First-principles data

Crystal, System, Functional, net Hirshfeld charge on the Ru atom [e], Partial charge per O atom (Hirshfeld) [e], net Hirshfeld charge on the I atom [e]
gaseous RuO2I⁻, "singlet, anion of: iododioxoruthenium", ωB97X-D3(BJ), 0.30, -0.44, -0.42